DFT results

| Formula | Space group | Case | Theory | Hole mobility calculated with full matrix elements [cm²/Vs] |
|---|---|---|---|---|
| As1 Ga1 Se1 Si1 | P-6m2, hexagonal | - | full matrix elements in PBEsol, on HSE06's bands | 310 |
| beta-gallium monosulfide | - | - | full matrix elements in PBEsol, on HSE06's bands | 57 |
| MgHfN2 | R-3m | carriers: holes | full matrix elements in PBEsol, on HSE06's bands | 110 |
| chalcopyrite copper gallium ditelluride | - | carriers: holes | full matrix elements in PBEsol, on HSE06's bands | 520 |
| O1 S1 Ti1 | P2$_{1}$3, cubic | carriers: holes | full matrix elements in PBEsol, on HSE06's bands | 70 |
| Ag1 As2 Ga1 P2 Si2 | C2, monoclinic | carriers: holes | full matrix elements in PBEsol, on HSE06's bands | 180 |
| Au3 Cl1 Rb4 | Im-3m, cubic | carriers: holes | full matrix elements in PBEsol, on HSE06's bands | 100 |
| MoS2 | P63/mmc | carriers: holes | full matrix elements in PBEsol, on HSE06's bands | 670 |